Simulation summary

Compound & Space group & Functional & Remark & Energy of mixing from FeN4 and GaN4 in the P-1 structure [meV/atom] \\
\hline
GaFeN8 & P-1, no. 2 & TM & doubtful: it includes the strain energy of another functional's geometry & 116.0 \\